Task: estimate the GGA-PBEsol result for VCo<sub>3</sub> (space group I4/mmm).
Answer: elastic tensor component C<sub>12</sub> 196.9 GPa, elastic tensor component C<sub>13</sub> 180.2 GPa, elastic tensor component C<sub>33</sub> 319.6 GPa, elastic tensor component C<sub>44</sub> 175.1 GPa, largest on-site spin moment 0.969 μB and Hill-averaged Poisson ratio 0.271

Task: estimate the HISS result for CsRbCdNiF6 (space group F-43m) (spins alternating (001) planes).
Answer: largest on-site spin moment 1.821 μB

Q: What does GGA-PBEsol give for HfZr<sub>3</sub>SiO<sub>10</sub> (space group R3m)?
A: The calculated E<sub>g</sub> (direct) is 2.543 eV.

Task: estimate the DFT-LDA result for LaZnGa (space group Imm2) (remark: doubtful: it includes the strain energy of another functional's geometry).
Answer: ΔH<sub>f</sub> -0.53 eV atom⁻¹

Task: estimate the r²SCAN+D3(BJ) result for TaWMoS6 (space group Cm) (+2% biaxial strain in the (001) plane).
Answer: lattice parameter along the a axis 12.48 Å, lattice constant b 3.295 Å, cell parameter along the c axis 9.611 Å, volumetric mass density 6.388 g/cm3, mean nearest-neighbor separation 2.414 Å and shortest Ta–neighbor distance in the first coordination shell 2.449 Å

Q: What does DFT-LDA give for MgZnSiAl2 (space group I4mm) (remark: doubtful)?
A: The n(193 nm) is 0.297.

Task: estimate the GGA-PBEsol result for In2TeO6 (space group Cmce).
Answer: cell volume per atom 12.2 Å^3/atom

Q: What does MACE-MPA-0 (machine-learned potential) give for MnRuSi<sub>2</sub> (space group P2<sub>1</sub>) (remark: without LO-TO splitting)?
A: The top zone-centre optical mode is 414 cm-1.

Q: What does GGA-PBEsol give for Li<sub>3</sub>SbS<sub>3</sub> (space group R-3) (-1% (0001) biaxial strain)?
A: The cell volume per atom is 19.5 Å^3/atom.

Task: estimate the OFR2 result for ordered Ti<sub>0.75</sub>Zr<sub>0.25</sub>C (space group Cmmm).
Answer: calculated band gap E<sub>g</sub> 0.00 eV

Task: estimate the DFT-LDA result for Pt<sub>2</sub>Al<sub>3</sub> (space group P6<sub>3</sub>/mmc) (6 GPa).
Answer: electronic density of states near the Fermi level (within about 0.2 eV) 0.398 states/eV per atom

Task: estimate the DFT-LDA result for CSe2 (space group P42/mnm) (at 1 GPa).
Answer: cell volume per atom 24.5 Å^3/atom